First-principles data

| formula | symmetry | method | density ρ [g/cm³] | avg. NN distance r_NN [Å] | lattice parameter a [Å] | lattice parameter c [Å] | avg. distance from Na to its 18 NNs [Å] | avg. distance from Li to its 18 NNs [Å] |
|---|---|---|---|---|---|---|---|---|
| ordered Na0.25Li0.75BC | P-6m2, no. 187 | r2SCAN | 2.272 | 1.873 | 5.519 | 3.742 | 2.562 | 2.557 |